r2SCAN predicts that the (0001) surface of trigonal Co₂Ni₂Cu intermetallic (space group P-3m1) has a surface formation energy of 1.69 J/m^2.

LDA gives the (10-10) surface of hexagonal SrPd₅ intermetallic (space group P6/mmm) a surface formation energy of 1.61 J/m^2.

r2SCAN predicts that the (11-20) surface of rhombohedral Hf₅Sn₂ intermetallic (space group R-3m) has a surface formation energy of 1.43 J/m^2.

r2SCAN predicts that the (001) surface of tetragonal LaAl₁₁ intermetallic (space group I4₁/amd) has a surface formation energy of 0.91 J/m^2.

r2SCAN gives the triclinic Ag₈Ga₇AlSe₈S₈(101) surface (space group P1) a surface formation energy of 0.41 J/m^2.

r2SCAN predicts that the (111) surface of Ni3ZnN (space group Pm-3m) (no spin) has a surface formation energy of 1.85 J/m^2.

r²SCAN+rVV10 gives the (211) surface of tetragonal silver tin telluride (Ag₃SnTe₄) (space group I-42m) a surface formation energy of 0.44 J/m^2.

r²SCAN+rVV10 predicts that the (001) surface of tetragonal ScZr₂In intermetallic (space group P4/mmm) has a surface formation energy of 1.73 J/m^2.

r2SCAN gives the (001) surface of monoclinic Nb₄Ru intermetallic (space group C2/m) a surface formation energy of 2.60 J/m^2.

r²SCAN+rVV10 predicts that the monoclinic Mg₂Sn₂AsP₃(201) surface (space group C2) has a surface formation energy of 0.93 J/m^2.

r²SCAN+rVV10 predicts that the cubic TiC(100) surface has a surface formation energy of 2.07 J/m^2. In experiments on TiC (Fm-3m), the mean surface energy is 1.19 J/m² (polycrystal).

r2SCAN predicts that the (102) surface of Ti5GeSi2 (space group I4/mcm) has a surface formation energy of 2.03 J/m^2.

r2SCAN gives the (10-10) surface of trigonal lutetium yttrium gallium oxide (Lu₈Y₇GaO₂₄) (space group P-3m1) a surface formation energy of 1.12 J/m^2.

r2SCAN predicts that the (111) surface of tetragonal zirconium silicide (Zr₃Si) (space group P4₂/n) has a surface formation energy of 1.95 J/m^2.

r²SCAN+rVV10 gives the β1-K₂UF₆(10-11) surface (remark: may be polar) a surface formation energy of 0.59 J/m^2.

r2SCAN gives the (001) surface of ZrRhP (space group Pnma) a surface formation energy of 1.97 J/m^2.